{"compound": "BiCuSrS3", "space_group": "P2_1/m", "system": "(010) slab, 7.9 Å slab", "method": "DFT-HSE06", "calculated direct band gap [eV]": 2.155}